Hf3 Lu8 Se18 in Cm, #8
functional: r²SCAN+D4
surface selenium vacancy formation energy: 3.40 eV